DFT results

| Crystal | Symmetry | System | Method | Remark | Result |
|---|---|---|---|---|---|
| trigonal ordered W0.5Mo0.5S0.5Se1.5 | P3m1 | neutral point defect W_Se (site 2 of 3), 24-atom supercell, elemental reference states | MACE-MPA-0 (machine-learned potential) | doubtful: it includes the strain energy of another functional's geometry | ΔEf 4.6 eV |
| rhombohedral ScInGe2Sb2Te8 | R3m | - | LDA (VWN) | - | theoretical energy gap 0.0 eV |
| CaMnCoP2 | I-4m2 | neutral Mn vacancy, 25-atom cell | PBE | - | average DOS within approximately ±0.4 eV of the Fermi level 0.557 states/eV per atom |
| orthorhombic TaMoCo3Ni3 | Amm2 | point defect Ti_Ta, site fraction 1/4 | PBEsol | - | average DOS within approximately ±0.4 eV of the Fermi level 0.791 states/eV per atom |
| cubic RbNaTiF6 | F-43m | - | HSE06 | - | theoretical lowest direct bandgap 6.959 eV |
| monoclinic VNbO4 | P21 | neutral point defect Va_O (site 3 of 4), 36-atom supercell, elemental reference states | PBEsol | - | ΔEf 5.1 eV |
| monoclinic ordered AlP0.375As0.625 | Cm | point defect Se_As (site 3 of 5), site fraction 1/10 | PBE | - | lattice constant a 26.09 Å; unit-cell parameter b 3.996 Å; unit cell dimension c 6.928 Å; average distance from the dopant site to its 4 nearest neighbors 2.557 Å; relative change in mean atomic volume -0.292 % |
| GaSb | - | (110) film, about 11 Å thick | PBEsol | - | E_vac − E_VBM 4.6 eV |
| tetragonal SRO | I4/mcm | - | r2SCAN | - | lattice constant a 5.524 Å; unit cell dimension c 7.987 Å |
| tetragonal Zn6Te3S2Se | P-4m2 | - | Stillinger-Weber (force field) | - | shear modulus (VRH average) 33.17 GPa; Young's modulus (Voigt–Reuss–Hill average) 87.97 GPa; elastic stiffness constant C11 147.7 GPa; elastic stiffness constant C12 55.02 GPa; elastic stiffness constant C13 64.37 GPa; elastic stiffness constant C33 103.8 GPa |
| (001)-oriented orthorhombic nickel monosilicide surface | Pnma | 5.5 Å thick film | PBE | - | average DOS within approximately ±0.2 eV of the Fermi level 0.597 states/eV per atom |
| rhombohedral BiSbTe3 | R3m | atomically thin sheet, thickness of 3 layers | PBEsol+D3(BJ) | - | CBM depth below vacuum 4.3 eV |